Computed values

One Ne atom in trigonally bonded (sp²) a-BN (at one cell's lowest site, centred 2.9 Å from the nearest atom of the undisturbed glass, closest contact Ne to B 2.93 Å) was studied in PBE0-D3(BJ) on r2SCAN+rVV10 geometries (remark: not checked against measurements; the glass is a bond-switching model; bonds of the glass change; counted from a lower form of the glass), where its solution energy (from the free gas, negative if bound) equals -0.05 eV. Within r2SCAN meta-GGA, an O atom (bonded to 1 In, 1 Ga and 2 Zn at 1.88 to 2.45 Å) in non-crystalline InGaZnO₄ (defect-free, quenched sample 3) (remark: such values missed their lab check; a learned potential made the glass) is found to have a quadrupole coupling C_Q of ¹⁷O of 1.84 MHz and a field-gradient asymmetry η of 0.30. loss of one I atom from adsorbed AlFI₃ to the surface, forming AlFI₂* and I*, on Al-terminated Al₃Ti(110) was studied in RPBE//rev-vdW-DF2 (remark: this method puts whole depositions too far uphill), where its reaction energy (each species adsorbed separately) equals -0.69 eV. arsenic-doped 2H-MoS₂ (P63/mmc) at a doping level of 3.7×10²⁰ atoms/cm³ (1% S-site substitution) (bulk layered crystal, periodic array of neutral dopants, at the undoped r2SCAN+rVV10 lattice, no spin-orbit coupling) was studied in r2SCAN on r2SCAN+rVV10 geometries (remark: not checked against measurements), where its Fermi level below the valence band edge equals 0.226 eV and its Fermi level below the conduction band edge equals 1.227 eV. Within HSE06 hybrid DFT, the point defect Sb_{Si} in alpha-quartz silicon dioxide (in its lowest form at each charge) (remark: not checked against measurements) is found to have a transition level above valence band (0/-1) of 4.06 eV, a pressure coefficient of the transition level's height above the valence band (0/-1) of 80 meV/GPa and a pressure coefficient of the transition level's depth below the conduction band (0/-1) of 25 meV/GPa. Within RPBE//rev-vdW-DF2, SiHF₂ on Si-terminated NbSi₂(101̄2) (remark: the same calculation in rev-vdW-DF2 missed its lab check) is found to have a formation energy (against HF(g), SiH4(g) and H2(g)) of -2.34 eV. H⁻ formation from gaseous AsH₂ by electron-induced ion-pair dissociation, leaving AsH⁺ was studied in B2GP-PLYP-D3(BJ)//ωB97X-D3(BJ) (remark: not checked against measurements), where its thermochemical threshold energy at 0 K equals 11.83 eV. an unsupported 4-cation-layer HfO₂ (1̄01) slab cleaved from the monoclinic P21/c phase (bare) was studied in r2SCAN+rVV10 (remark: not checked against measurements; the film left that phase as it relaxed, and what it became depends on the search), where its excess energy per surface area (mean of both faces, relative to the crystal) equals 1.744 J/m², its energy relative to the bulk monoclinic (P21/c) phase equals 944.1 meV per cation and its magnitude of the difference between its faces' vacuum levels equals 0.00 eV. the elementary step CH₂C(N)CHO* + * → CH₂C(N)CO* + H* on Cu(111) was studied in RPBE//rev-vdW-DF2, where its activation barrier from the adsorbed reactant equals 1.48 eV. Within r2SCAN + Boltzmann transport with a constant mean free path, HfNiGa (P6̄2m, #189) (r2SCAN structure) (remark: this method missed its lab check; may not be converged; so anisotropic that a polycrystal's value can lie far from the mean; numerically unsure, as it hardly conducts in one direction) is found to have an ordinary weak-field Hall coefficient at 295 K (negative if electron-like) (field along a) of 0.790 ×10⁻¹⁰ m³/C, an ordinary weak-field Hall coefficient at 295 K (negative if electron-like) (field along c) of 55.4 ×10⁻¹⁰ m³/C and an ordinary weak-field Hall coefficient at 295 K (negative if electron-like) (averaged over directions) of 19.0 ×10⁻¹⁰ m³/C. Within r2SCAN-D4//ωB97X-D3(BJ), the gas-phase dissociative electron attachment e⁻ + ZnHEt → ZnEt⁻ + H (remark: not checked against measurements) is found to have a thermochemical threshold energy at 0 K of 2.54 eV. the surface reaction cyclo[CH₂CH₂CH₂CH₂CH₂CH](ads) → cyclo[CH₂CH₂CH₂CH₂CHCH](ads) + H(ads) on Rh(111) was studied in r2SCAN+rVV10//rev-vdW-DF2 (remark: the same calculation in rev-vdW-DF2 missed its lab check; the slab's lower magnetic state isn't used), where its activation barrier from the adsorbed reactant equals 0.50 eV. Within r2SCAN + T-matrix and Boltzmann transport, the point defect Cu_{C} in cubic diamond (carbon) (charge -1, 2 unpaired electrons, no free-carrier scattering, 1e20 defects/cm³) (remark: this method missed its lab check on dopants that give free carriers; leaves out scattering by the defect's spin or reorientation; rough, as its spin state depends on the k-points) is found to have a lattice thermal conductivity at 300 K (free paths limited by boundaries to 20 nm) of 59.3 W/(m K), a lattice thermal conductivity at 300 K (free paths limited by boundaries to 100 nm) of 145 W/(m K) and a lattice thermal conductivity at 300 K (free paths limited by boundaries to 1000 nm) of 244 W/(m K). gaseous Ga(iPr)⁺ (doublet, cation of: isopropylgallium) was studied in ωB97X-D3(BJ), where its Hirshfeld charge on the Ga atom equals 0.69 e, its Hirshfeld charge on the isopropyl ligand equals 0.31 e, its Hirshfeld spin population on the Ga atom equals 0.35 and its Hirshfeld spin population on the isopropyl ligand equals 0.65. C on N's site in Si2N2O (Cmc21) (in its lowest form at each charge) was studied in HSEsol (remark: not checked against measurements), where its relaxation volume (charge +1, Fermi level at the valence band top) equals 2.3 Å³, its relaxation volume (charge +1, Fermi level at the conduction band bottom) equals 11.7 Å³, its slope of the formation energy with tensile biaxial strain in the (001) plane (charge +1, Fermi level at the valence band top) equals 10 meV/% and its slope of the formation energy with tensile strain under uniaxial stress along [100] (charge +1, Fermi level at the valence band top) equals 15 meV/%. the elementary step NH₂* + * → NH* + H* on Ru(0001) was studied in rev-vdW-DF2 (remark: not checked against measurements), where its reaction energy (each species adsorbed separately) equals -0.68 eV. the aqueous conversion of [WO2(H3SiO4)(OH)(H2O)2] (octahedral, singlet, ligand bound by 1 O, protonated at O ×3) to [WO(H3SiO4)(OH)3(H2O)] (octahedral, singlet, ligand bound by 1 O, protonated at O ×3) (balanced by liquid water; ligand, in any protonation state: silicate) was studied in ωB97M-V/SMD//B3LYP-D4 with 12 explicit outer waters and a learned potential's vibrations (remark: not checked against measurements; unsure by about 10 kJ/mol), where its standard Gibbs energy change at 25 °C equals 5.0 kJ/mol. Within ωB97M-V//ωB97X-D3(BJ), electron-induced dipolar dissociation (DD) of an isolated YI molecule into Y⁺ and I⁻ (remark: not checked against measurements; a ground state's spin is unsure; spin-contaminated) is found to have a thermochemical threshold energy at 0 K of 6.79 eV. the asymmetric 50.1° grain boundary (2 -3 0)/(-2 8 -7) (Σ39) in fcc Al was studied in RPBE (remark: not checked against measurements; a lower structure may exist; sensitive to the k-points), where its grain boundary energy equals 0.5 J/m². Within RPBE + transition-state theory with r2SCAN vibrations, the Ni vacancy on Si-terminated fluorite NiSi2(111) (ideal cut, lowest-energy termination) (remark: the same calculation in r2SCAN missed its lab check on pure metals' adatoms; which defect holds an off-stoichiometry is unsure; a lower path may exist; a lower form of the defect may exist; this ideal face wouldn't be stable in equilibrium) is found to have a log10 of the surface mass-transport diffusivity δD in cm³/s at 100 °C (stoichiometric crystal) of -38.8, a log10 of the surface mass-transport diffusivity δD in cm³/s at 300 °C (stoichiometric crystal) of -28.1 and a log10 of the surface mass-transport diffusivity δD in cm³/s at 400 °C (stoichiometric crystal) of -25.0. a short-circuited Mo(110)/wurtzite AlN(0001)/Mo(110) capacitor (6 cation planes thick, bcc Mo strained to fit the film, abrupt single-domain model) was studied in PBEsol with a finer k-mesh on r2SCAN+rVV10 geometries (remark: the same calculation in HSE06 missed its lab check; the film is so thin that its interfaces distort its middle), where its electron barrier (interface that the polarization points away from) equals 1.90 eV, its electron barrier (interface that the polarization points toward) equals 2.48 eV, its hole barrier (interface that the polarization points away from) equals 2.34 eV and its hole barrier (interface that the polarization points toward) equals 1.77 eV. Within r2SCAN + transition-state theory, O-site vacancy in amorphous quaternary In–Ga–Zn–O, In:Ga:Zn = 1:3:6 (154-atom sample no. 8) (remark: a learned potential made the glass; not checked against measurements) is found to have a log10 of the defect's diffusivity in cm²/s (charge +2, at 100 °C) of -16.4, a log10 of the defect's diffusivity in cm²/s (charge +2, at 200 °C) of -13.4, a log10 of the defect's diffusivity in cm²/s (charge +2, at 300 °C) of -11.4 and a log10 of the defect's diffusivity in cm²/s (charge +2, at 400 °C) of -9.9. Within RPBE//r2SCAN+rVV10, the reaction HCl(g) → HCl(surface, split or whole) on Si(110), each top Si atom capped by one H, after adsorption of 2.4 HCl nm⁻² (1.25 nm² cell) (remark: r2SCAN+rVV10 missed its lab check on metals; a rebuilt layer, which a real surface needn't reach) is found to have a mean reaction energy (from zero up to this coverage) of -0.39 eV and a mean reaction energy (from 1.6 per nm² up to this coverage) of -0.63 eV. Within LAK on r2SCAN geometries, an H atom (of a hydroxyl; nearest O at 0.991 and 1.71 Å; its O has Ga at 2.01 Å (which has 5 O), Ga at 2.11 Å (6 O), In at 2.25 Å (5 O)) at an O vacancy holding two H (charge +2; as one H on metal and a hydroxyl; the missing O was bonded to 3 Ga; nearest metals Ga at 1.8 Å, Ga at 2.4 Å, Ga at 2.8 Å, Ga at 2.9 Å and Ga at 3.1 Å) in amorphous multicomponent oxide with In, Ga and Zn cations in a mole ratio of 1:4:1 (remark: such values missed their lab check, which had only other elements; a learned potential made the glass) is found to have a quadrupole coupling C_Q of ²H of 0.212 MHz and a field-gradient asymmetry η of 0.05. purple gold (Fm3̄m, #225) (0.2 at.% excess Al) was studied in PBEsol + transition-state theory with r2SCAN vibrations (remark: the same calculation in r2SCAN missed its lab check on diffusion in compounds; a lower path may exist), where its Arrhenius activation energy at 300 °C of the net-transport (not tracer) diffusivity of Al equals 1.94 eV, its log10 of the net-transport (not tracer) diffusivity of Al in cm²/s at 100 °C equals -28.5, its log10 of the net-transport (not tracer) diffusivity of Al in cm²/s at 300 °C equals -19.4 and its log10 of the net-transport (not tracer) diffusivity of Al in cm²/s at 400 °C equals -16.9. Within harmonic transition-state theory on optB88-vdW//rev-vdW-DF2, the elementary step Al(CH₃)₂ClI* → Al(CH₃)₂I* + Cl* at the Al/Sc-terminated (111) surface of Al₃Sc (remark: the same calculation in rev-vdW-DF2 missed its lab check on barriers) is found to have a log10 of the forward rate constant in s⁻¹ (200 °C) of 9.0, a log10 of the forward rate constant in s⁻¹ (300 °C) of 9.5, a log10 of the forward rate constant in s⁻¹ (400 °C) of 9.9 and a log10 of the backward rate constant in s⁻¹ (300 °C, per site at unit coverages) of 8.4. Within LAK on r2SCAN geometries, an O atom (neighbours Zn at 1.91 Å (which has 4 O), Zn at 2.00 Å (4 O), In at 2.21 Å (6 O), In at 2.48 Å (7 O); 2.75 Å from the defect) with the most spin in its sphere at interstitial H (charge 0; as H on metal; nearest metals Zn at 1.7 Å, Zn at 1.8 Å, Zn at 2.9 Å, In at 3.1 Å and Zn at 3.2 Å) in amorphous In-Zn-O with In:Zn = 1:2 (remark: a learned potential made the glass; this form is never the stable one in HSE06) is found to have a net s spin on the atom (in its PAW sphere) of 0.005 electrons and a net p spin on the atom (in its PAW sphere) of 0.169 electrons. B-O bond breaking by aqueous HF etchant in a B(OH)F-OSi(OH)₃ cluster model of BSG (borosilicate glass) (3 further explicit waters, etchant at 1 mol/L, associative path) was studied in r2SCAN-D4/SMD//B3LYP-D4 (remark: this method missed its lab check; in ωB97M-V/SMD it lies below a neighboring minimum, so is no barrier from that side), where its Gibbs energy of the second transition state relative to the separated reactants (H transfer, 25 °C) equals -1.5 kJ/mol. Within r2SCAN+rVV10, isopropoxodimethylaluminium adsorbed on TiN(111), with a full layer of O in the places of the next N, and H on one O in three (0.93 nm² cell) is found to have a shortest distance from the molecule's C to the surface's H of 2.16 Å and a net Bader charge of the adsorbed molecule of 0.04 e. a free pair of neutral chromium and indium atoms (lowest electronic state found, head-on collision, by centre-of-mass energy) was studied in scalar-relativistic LDA (remark: not checked against measurements), where its distance of closest approach (at 1000 eV) equals 0.606 Å and its distance of closest approach (at 3000 eV) equals 0.4264 Å. Within PW6B95-D3(BJ)//ωB97X-D3(BJ), the reactant complex of the gas-phase abstraction Ru(dmbd)(CO)3 + OH → Ru(CH3C(CH2)C(CH2)CH2)(CO)3 + H2O (doublet; dmbd: 2,3-dimethylbutadiene) (remark: not checked against measurements) is found to have an enthalpy at 298 K relative to the separated reactants of -60.3 kJ/mol. few-layer WS₂ (5 layers, AbA BaB AcA CbC BcB stacking order) (sites lettered from the bottom, anions in capitals) was studied in optB86b-vdW (remark: not checked against measurements), where its mean electrostatic potential at layer 2's atoms minus layer 1's (from the bottom) equals 7.4 mV, its mean electrostatic potential at layer 3's atoms minus layer 2's (from the bottom) equals -56.9 mV, its mean electrostatic potential at layer 4's atoms minus layer 3's (from the bottom) equals -57.8 mV and its mean electrostatic potential at layer 5's atoms minus layer 4's (from the bottom) equals -8.0 mV.